First-principles data

crystal  space group  theory  result
RaAl2O4  P6322  r2SCAN meta-GGA  energy above the hull (EAH) 0.0 meV atom⁻¹; crystal binding energy relative to isolated atoms 6.15 eV/atom; theoretical density 5.28 g cm⁻³; SOC-corrected formation energy -3.289 eV/atom
C17H17N3OS  P-1  r²SCAN+rVV10  energy above the hull (EAH) 219 meV atom⁻¹; crystal binding energy relative to isolated atoms 4.94 eV/atom; theoretical density 1.42 g cm⁻³